DFT results

clean NiAl(110), reaction MoOCl4 → MoOCl3* + Cl*, 0.92 nm² cell
functional: r2SCAN+rVV10
Bader charge of the reacting Al atom at the transition state: 1.84 e
Bader charge of the reacting Mo atom at the transition state: 1.78 e
Bader charge of the reacting Cl atom at the transition state: -0.75 e

amorphous Al2O3 with 7.2 F per nm², reaction Ru(EtCp)2 → Ru(EtCp)* + EtCp* (Ru(EtCp)2 = bis(ethylcyclopentadienyl)ruthenium), 1.11 nm² cell
functional: r2SCAN+rVV10
remark: an unconfirmed saddle; crowded by its periodic images; one patch of a glass that a learned potential made; the saddle may be that of another motion; the slab has a lower form
Bader charge of the reacting Al atom at the transition state: 2.56 e
Bader charge of the reacting F atom at the transition state: -0.89 e
Bader charge of the reacting Ru atom at the transition state: 0.77 e

clean (110) surface of tungsten, reaction AlEt3 → AlEt2* + Et* (AlEt3 = triethylaluminium) at a full inhibitor layer of aniline (bound by aniline → C6H6N* + ½ H2; 2.7 per nm²), 1.48 nm² cell
functional: r2SCAN+rVV10
remark: an unconfirmed saddle
Bader charge of the reacting Al atom at the transition state: 2.00 e
Bader charge of the reacting C atom at the transition state: -0.68 e